PBE predicts that Pd₂Si (palladium silicide) [P6₃/mmc, no. 194] has a lowest zone-center optical phonon frequency (negative if imaginary) of -142.1 cm-1.

PBE predicts that Ag₃Bi₂SbS₆ [P3̄m1, no. 164] (remark: doubtful: the gap is so narrow that the bands may be inverted) has a harmonic mean of the directional hole effective masses of 0.277 mₑ.

r²SCAN predicts that ZrTi3Si2Ge2 [Pm] (+0.8% biaxial strain in the (010) plane) has a distance from Zr to its farthest first-shell neighbor of 3.010 angstrom and an ε⊥ (normal to the (010) plane) of -0.531 %.

LDA gives a nanosheet of ordered W₀.₅Mo₀.₅Te₂ (in-plane εxx = εyy = -0.8%) (remark: without LO-TO splitting) an ω_max(Γ) of 294 cm-1.

r²SCAN predicts that ordered Ba₀.₅Sr₀.₅ZrO₃ [P4/mmm, no. 123] (+1.5% biaxial strain parallel to (001), zero out-of-plane strain) has a theoretical minimum direct band gap of 3.990 eV.

rev-vdW-DF2 predicts that GeAs₂STe₃ [R3m, no. 160] has a mass per unit volume of 5.879 g/cm3, a ⟨dNN⟩ of 2.779 angstrom, an a-axis length of 4.021 angstrom, a lattice parameter c of 38.56 angstrom and a mean distance d_avg of the 6 nearest atoms from the As site of 2.862 angstrom.

PBE predicts that ordered CrCl₁.₅I₁.₅ [Amm2, no. 38] has a net spin moment of 0.75 Bohr magnetons per atom.

rev-vdW-DF2 predicts that Cu₃Fe₃SSe₅ [P3m1, no. 156] has a ΔHf of -0.09 eV atom⁻¹.

PBEsol gives Sc₅BN₆ [P3m1, no. 156] a mass per unit volume of 3.422 g/cm3, a ⟨dNN⟩ of 1.959 angstrom, an a-axis length of 3.454 angstrom and a mean distance d_avg of the 4 nearest atoms from the Sc site of 2.073 angstrom.

MACE-MPA-0 (machine-learned potential) gives PbNbAsO₆ [P312, no. 149] a lowest zone-center optical phonon frequency (negative if imaginary) of 57.50 cm-1.

PET-MAD-S 1.6+D3(BJ) (machine-learned potential) gives ordered AlSe₀.₅S₀.₅ [P6̄m2, no. 187] an elastic stiffness c44 of 7.77 GPa and a νH of 0.259.

PBE gives K₃CrF₇ (potassium chromium fluoride) [P4/mbm, no. 127] (spin-unpolarized) an average volume per atom of 16.5 Å³ per atom.

PET-MAD-S 1.6 (machine-learned potential) predicts that CuAu-type In₀.₅Ga₀.₅As ((001) in-plane biaxial strain of -1.5%) has a lowest zone-center optical phonon frequency (negative if imaginary) of 65.05 cm-1.

PBEsol predicts that ordered Ta₀.₅Nb₀.₅N [Amm2, no. 38] has a density of states within about 0.4 eV of the Fermi energy of 0.190 states/eV per atom and a ΔE vs. Pmma order of 2.123 meV atom⁻¹.

PBE gives Hf₂ZrTi₃H₆ (hafnium zirconium titanium hydride) [Pm, no. 6] (+1.2% [001] uniaxial strain) an average volume per atom of 11.5 Å³ per atom.

LDA predicts that YNbO₄ (yttrium niobium oxide) [P4̄m2, no. 115] (external pressure of 1.5 GPa) (remark: doubtful) has a ⟨dNN⟩ of 2.066 angstrom and a shortest center-to-vertex distance in the O coordination polyhedron of 1.992 angstrom.

LDA predicts that ordered GaAl₀.₅In₀.₅O₃ [R3, no. 146] has a theoretical bandgap energy of 2.26 eV.

WC predicts that LaBiAl2O6 [R32] (remark: doubtful) has a harmonic mean of the directional hole effective masses of 1.338 mₑ.

PBEsol predicts that Ni₃GeSi₂ [Pm, no. 6] has an average volume per atom of 11.8 Å³ per atom.

PBE predicts that ordered CdS₀.₈Se₀.₂ [R3m, no. 160] has an average volume per atom of 26.8 Å³ per atom.

PBE predicts that AlSb [F-43m] (+1.2% biaxial strain in the (111) plane) has a harmonic mean of the directional hole effective masses of 0.157 mₑ, an E_strain of 2.760 meV atom⁻¹ and an average in-plane stress (σxx + σyy)/2 (tensile > 0) of 1.274 GPa. Experiment gives unstrained AlSb (F-43m) a hole mass of 0.4 m_e.

r²SCAN predicts that a nanosheet of ZrPI has a CBM effective mass of 0.62 mₑ.

PBEsol gives Ga₃V₃N₈ (gallium vanadium nitride) [P6̄, no. 174] (-0.8% [112̄0] uniaxial strain) an E_strain of 0.240 meV atom⁻¹ and a σ_uniaxial (tensile > 0) of -0.810 GPa.

PBE predicts that ordered Hf₀.₆Zr₀.₄N [C2/m, no. 12] (+4.5% biaxial strain parallel to (001), zero out-of-plane strain) has a density of states within about 0.2 eV of the Fermi energy of 0.357 states/eV per atom, an E_strain of 81.84 meV atom⁻¹ and an average in-plane stress (σxx + σyy)/2 (tensile > 0) of 22.13 GPa.